Simulation summary

When N₂H₄* dissociation to NH₂NH* + H* on Br/Mo(110) with 6.2 Br atoms/nm² (1.12 nm² cell) is calculated with harmonic transition-state theory on RPBE//rev-vdW-DF2 (remark: any barrier to entering the layer is left out), the log10 of the reaction probability per collision from the gas (300 °C, if the layer doesn't block it) is -6.0.
When Al(CH₃)₃* → Al(CH₃)₂* + CH₃* on Al-terminated θ-CuAl₂(001) with 21.9 preadsorbed Cu atoms per nm² (1.46 nm² cell) is calculated with harmonic transition-state theory on RPBE//rev-vdW-DF2 (remark: the layer has a lower arrangement that the search missed; the barrier may be too high, as the path starts above the reactants' lowest state; the surface itself rearranges; counts from the reactant's rearranged layer; the top may be too high, as its layer is in a higher form than the reactant's; the layer is metastable), the log10 of the reaction probability per collision from the gas (300 °C) is -9.3.
When HCN* dissociation to CH* + N* on N/Ru(0001) with an initial coverage of 5.9 N atoms/nm² (1.02 nm² cell) is calculated with harmonic transition-state theory on RPBE//rev-vdW-DF2 (remark: the barrier may be too high, as the path starts above the reactants' lowest state; any barrier to entering the layer is left out), the log10 of the reaction probability per collision from the gas (300 °C, if the layer doesn't block it) is -11.1.
When the reaction Rh(acac)(cod)* → Rh(acac)* + cod* on Rh(111) precovered with 2.5 CH3 per nm² (1.57 nm² cell, acac: acetylacetonate, cod: 1,5-cyclooctadiene) is calculated with harmonic transition-state theory on r²SCAN+rVV10//rev-vdW-DF2 (remark: the same calculation in rev-vdW-DF2 missed its lab check on clean surfaces' barriers; the search may have missed a lower arrangement of the layer; DFT didn't follow the whole path; the slab's lower magnetic state isn't used; may be too fast, as any rise to the separated fragments isn't counted), the log10 of the reaction probability per collision from the gas (300 °C, if the layer doesn't block it) is 0.0.